Computed values

With rev-vdW-DF2, we obtain for an ordered monolayer of the carboxylic acid C9H18O2 (R-COOH → RCOO* + H*, R = octyl, H* on a surface anion) on clean RuO2(110) surface (packing density 5.1 molecules/nm², 2 per supercell) (remark: r2SCAN+rVV10's magnetism here may be an artefact; not every molecule is bonded to the surface; protons moved, so the layer isn't quite the equation's product; without spin, though the layer may be magnetic) a number of gauche bonds in the tails of 0 per cell, a mean number of bonds to the surface of 1 per molecule and a mean bond length from the molecule's O to the surface's Ru of 2.08 Å.